Calculated properties

r2SCANh run on In24Al7BiP32 (P-43m) finished: magnetic moment = 0.00 μB per atom
r2SCAN+rVV10 run on Nb3SbTe3 (P2_1/m) finished: magnetic moment = 0.00 μB per atom
r²SCAN run on NbAl15C8 (P3m1) finished: magnetic moment = 0.00 μB per atom
r²SCAN run on SrMg2O3 (P-3m1) finished: magnetic moment = 0.00 μB per atom
r2SCAN+rVV10 run on Hg24Zn7RuSe32 (Fmm2) finished: magnetic moment = 0.00 μB per atom
r2SCAN+U run on K2MoF5 (C2/c) finished: magnetic moment = 0.00 μB per atom
r2SCANh run on Cu16Zn7SnSi8S32 (Cm) finished: magnetic moment = 0.00 μB per atom
r2SCAN+U run on Zn2NiTa2O8 (C2/c) (remark: the magnetic order is undecided) finished: magnetic moment = 0.15 μB per atom
r²SCAN run on Li5RhZn2 (R-3m) finished: magnetic moment = 0.00 μB per atom
r2SCAN+U+rVV10 run on Sr7CaMnTi7O24 (R3m) finished: magnetic moment = 0.00 μB per atom
r²SCAN run on Lu3Si4 (Immm) finished: magnetic moment = 0.00 μB per atom
r²SCAN run on Zn2VN3 (Cmc2_1) finished: magnetic moment = 0.00 μB per atom
HSE run on Al8TiGe7O28 (P1) finished: magnetic moment = 0.00 μB per atom
r²SCAN run on HfCu (P4/nmm) finished: magnetic moment = 0.00 μB per atom
r2SCAN+rVV10 run on Ra2IrO5 (Pnma) finished: magnetic moment = 0.00 μB per atom
HSE06+D3 run on β-arsenic(III) telluride (R-3m) finished: magnetic moment = 0.00 μB per atom
r²SCAN run on Ti5Co6Cu (P-3m1) finished: magnetic moment = 0.27 μB per atom
r²SCAN run on Ag8In (I4/mmm) finished: magnetic moment = 0.00 μB per atom
r2SCAN+rVV10 run on Sc4As3Se (Cmmm) finished: magnetic moment = 0.00 μB per atom
r²SCAN run on thortveitite-type magnesium pyroarsenate finished: magnetic moment = 0.00 μB per atom
r2SCAN+rVV10 run on RbLaS4 (P4/nbm) finished: magnetic moment = 0.00 μB per atom
r2SCANh run on Sr24SnGe7O40 (Imm2) finished: magnetic moment = 0.00 μB per atom
r2SCAN0 run on Ba7PdAl16O32 (P1) (remark: the magnetic order is undecided) finished: magnetic moment = 0.04 μB per atom
r2SCAN+rVV10 run on monocalcium aluminate (P2_1) finished: magnetic moment = 0.00 μB per atom